InVCSn (P3m1) was studied in revPBE, where its total magnetic moment per atom equals 0.28 μ_B/atom.